Computed values

Within ωB97X-D3(BJ), the gas-phase reaction In(CH3)3 + H2O2 → In(CH3)2(OOH) + CH4 is found to have a r_In–O (new bond in product 1) of 2.04 angstrom, a Mayer bond index for the In-O bond formed in the first product of 0.84, an In Hirshfeld charge (first product) of 0.65 e, a new H–C bond length in the second product of 1.10 angstrom and a MBO of the newly formed H–C bond in product 2 of 1.00.

the intermediate in the aqueous cleavage of the In-O bond of In(OH)2(H2O)-OZn(OH)(H2O)2 (a cluster model of an oxide of In, Ga, Zn or Sn, such as IGZO or ITO) by H3PO4 (3 further explicit waters, etchant at 1 mol/L, a path on which the metal first binds the new group; at this point: with the bond whole and a new group other than water on the metal) was studied in B3LYP-D4/C-PCM, where its In–O distance to the leaving group equals 2.184 angstrom.

the transition state of the first step in aqueous-phase In-O cleavage of the In2O3 model compound In(OH)2(H2O)-OIn(OH)2(H2O) by Cl⁻ (3 further explicit waters, etchant at 1 mol/L, a path on which the metal first binds the new group; at this point: In-Cl forms) was studied in B3LYP-D4/C-PCM, where its In–O distance to the leaving group equals 2.109 angstrom, its imaginary frequency (absolute value) equals 47 cm^-1, its forming In–Cl bond distance equals 3.379 angstrom and its ∠(forming bond, bond to LG) equals 66 °.